Calculated properties

Q: What does HSE06 give for AlN (wurtzite), Li content 12.5% and Ta content 12.5% of cation sites (0 GPa, Al₃₆Li₆Ta₆N₄₈ quasirandom supercell, single configuration)?
A: The c-axis longitudinal acoustic velocity with piezoelectric stiffening is 7.01 km s⁻¹.

Task: estimate the BEEF-vdW on rescaled rev-vdW-DF2 geometries result for Ru in place of one N atom in the top plane of the N-terminated ε-TaN(10-11) surface (remark: the same calculation in rev-vdW-DF2 missed its lab check on pure metals).
Answer: substitution energy (Ru taken from solid Ru, N returned to gaseous NH3 minus 3/2 H2) 1.99 eV and segregation energy ΔE_seg referenced to a like site 4.8 Å beneath the surface (negative values favour this site) -4.57 eV

Task: estimate the rev-vdW-DF2 result for the elementary step AlH₃Br* + TiBr₃* → TiHBr₃* + AlH₂Br* on the Al-terminated (110) surface of γ-TiAl (remark: this method puts whole depositions too far uphill; a bond is so stretched that an adsorbate may be little more than its pieces).
Answer: ΔE of reaction with adsorbates at infinite separation -0.25 eV

Task: estimate the transition-state theory on ωB97M-V//r2SCAN+rVV10 result for the reaction SiCl2(g) + H* → SiHCl2* (insertion in a surface bond) at a surface Si atom on H-covered pseudomorphic Si₀.₅Ge₀.₅(001)-2×1 with the in-plane lattice of Si, film strain −2.0% (2.36 nm² supercell) (remark: not checked against measurements; one random arrangement of the alloy).
Answer: lg(k/s⁻¹), adsorbed state → TS, at 800 °C 8.2 and lg(k/s⁻¹), adsorbed state → TS, at 1000 °C 8.9